Simulation summary

HfTaO3N in P21
functional: r2SCAN meta-GGA
stiffness matrix element C44: 96.3 GPa
stiffness matrix element C55: 105 GPa
stiffness matrix element C66: 144 GPa
stiffness matrix element C15: 44.9 GPa
stiffness matrix element C25: -3.2 GPa
stiffness matrix element C35: -15.0 GPa